Simulation summary

- bare Cu(111) vs. methylated a-SiO2 as a SiOCH model (2.8 nm⁻² Si-CH3, 1.4 nm⁻² OH), initial uptake of bis(ethylcyclopentadienyl)ruthenium after the inhibitor (diethylamino)trimethylsilane (100 Pa; a layer with a one-molecule gap in each cell wherever it stays, which leaves SiOCH with none), under 10 Pa of precursor: transition-state theory on rev-vdW-DF2//r²SCAN+rVV10 (no better than guessing on published processes) (remark: this method missed its lab check on sticking probabilities; first steps on ideal surfaces, not a film's selectivity; one patch of a glass that a learned potential made; the limits are for a further step that takes 1 s or no time; the slab may have a lower form; this approach missed its lab check on selectivity; uptake on Cu(111) may be too high; uptake on SiOCH may be too high) lower limit of log10 of the uptake-rate ratio Cu(111)/SiOCH at 150 °C 12.1, lower limit of log10 of the uptake-rate ratio Cu(111)/SiOCH at 250 °C 11.2, lower limit of log10 of the uptake-rate ratio Cu(111)/SiOCH at 350 °C 8.9, upper estimate of log10 of the uptake rate on Cu(111) relative to SiOCH at 150 °C 17.2, upper estimate of log10 of the uptake rate on Cu(111) relative to SiOCH at 250 °C 13.0, upper estimate of log10 of the uptake rate on Cu(111) relative to SiOCH at 350 °C 10.4